Relaxed structures from a DFT study of the reaction Ru(cod)(CO)3* → Ru(CO)3* + cod* on Ru(0001) precovered with 1.3 cod per nm²

They can include metastable forms and reference structures, such as a clean host or a free molecule. Learned potentials proposed many of the starting structures, and made any amorphous part.

A slab (C16H24Ru100), relaxed in rev-vdW-DF2 with the first 50 atoms held:
140
Lattice="13.5531 0 0 -6.7765 11.7373 0 0 0 25" pbc="T T F"
Ru 0 1.565 6
Ru 2.711 1.565 6
Ru 5.421 1.565 6
Ru 8.132 1.565 6
Ru 10.842 1.565 6
Ru -1.355 3.912 6
Ru 1.355 3.912 6
Ru 4.066 3.912 6
Ru 6.777 3.912 6
Ru 9.487 3.912 6
Ru -2.711 6.26 6
Ru 0 6.26 6
Ru 2.711 6.26 6
Ru 5.421 6.26 6
Ru 8.132 6.26 6
Ru -4.066 8.607 6
Ru -1.355 8.607 6
Ru 1.355 8.607 6
Ru 4.066 8.607 6
Ru 6.776 8.607 6
Ru -5.421 10.955 6
Ru -2.711 10.955 6
Ru 0 10.955 6
Ru 2.711 10.955 6
Ru 5.421 10.955 6
Ru 1.355 0.782 8.138
Ru 4.066 0.782 8.138
Ru 6.777 0.782 8.138
Ru 9.487 0.782 8.138
Ru 12.198 0.782 8.138
Ru 0 3.13 8.138
Ru 2.711 3.13 8.138
Ru 5.421 3.13 8.138
Ru 8.132 3.13 8.138
Ru 10.843 3.13 8.138
Ru -1.355 5.477 8.138
Ru 1.355 5.477 8.138
Ru 4.066 5.477 8.138
Ru 6.777 5.477 8.138
Ru 9.487 5.477 8.138
Ru -2.711 7.825 8.138
Ru 0 7.825 8.138
Ru 2.711 7.825 8.138
Ru 5.421 7.825 8.138
Ru 8.132 7.825 8.138
Ru -4.066 10.172 8.138
Ru -1.355 10.172 8.138
Ru 1.355 10.172 8.138
Ru 4.066 10.172 8.138
Ru 6.777 10.172 8.138
Ru 0.005 1.566 10.263
Ru 2.711 1.568 10.278
Ru 5.428 1.568 10.271
Ru 8.134 1.562 10.255
Ru 10.847 1.57 10.269
Ru -1.363 3.916 10.271
Ru 1.364 3.911 10.274
Ru 4.063 3.902 10.275
Ru 6.776 3.924 10.261
Ru 9.491 3.928 10.265
Ru -2.733 6.249 10.258
Ru 8.152 6.247 10.266
Ru 0.005 6.262 10.268
Ru 2.719 6.286 10.269
Ru 5.421 6.261 10.268
Ru -4.066 8.603 10.274
Ru -1.347 8.617 10.266
Ru 1.376 8.599 10.267
Ru 4.047 8.597 10.259
Ru 6.783 8.622 10.27
Ru -5.418 10.959 10.271
Ru -2.71 10.954 10.27
Ru -0.004 10.961 10.285
Ru 2.715 10.95 10.281
Ru 5.431 10.958 10.281
Ru 1.355 0.783 12.339
Ru 4.078 0.777 12.338
Ru 6.788 0.782 12.331
Ru 9.501 0.762 12.318
Ru 12.196 0.78 12.333
Ru 0.025 3.137 12.327
Ru 2.707 3.11 12.338
Ru 5.398 3.126 12.323
Ru 1.313 5.425 12.322
Ru -1.302 5.452 12.31
Ru 6.734 5.459 12.31
Ru -2.685 7.845 12.348
Ru 0.014 7.792 12.347
Ru 5.435 7.845 12.341
Ru -4.06 10.201 12.325
Ru -1.39 10.197 12.324
Ru 4.089 10.238 12.326
Ru 6.804 10.198 12.327
Ru 8.082 3.132 12.356
Ru 10.889 3.134 12.377
Ru 4.085 5.448 12.37
Ru 8.109 7.839 12.357
Ru 1.388 10.212 12.38
Ru 9.482 5.479 12.818
Ru 2.722 7.826 12.824
H 8.29 2.919 14.17
H 10.573 2.973 14.227
H 5.494 7.665 14.175
H -2.905 7.957 14.202
H -0.039 8.045 14.181
H 1.09 10.01 14.241
C 8.69 4.031 14.309
H 4.331 5.699 14.257
C -3.296 6.859 14.334
C 1.115 7.854 14.331
C 4.337 7.856 14.319
H 8.383 7.907 14.255
C 10.138 4.046 14.382
C 3.622 6.598 14.418
C 8.81 6.843 14.407
C 1.824 9.117 14.394
H 0.698 5.862 14.946
H -1.356 6.265 14.927
H 4.8 9.846 14.912
H 6.748 4.548 14.988
C 7.785 4.681 15.343
C -2.377 6.177 15.332
C 1.254 6.73 15.348
C 4.21 9 15.312
C 2.764 9.458 15.547
C -2.686 4.691 15.557
C 8.066 6.176 15.561
C 2.702 6.296 15.594
H -1.743 4.149 15.73
H 7.111 6.703 15.721
H 2.753 10.549 15.698
H 2.724 5.215 15.797
H 7.855 4.125 16.3
H -2.379 6.733 16.292
H 0.757 7.01 16.298
H 4.692 8.719 16.271
H 10.254 4.552 16.465
H 8.657 6.33 16.482
H 3.113 6.793 16.491
H 2.356 9.009 16.47
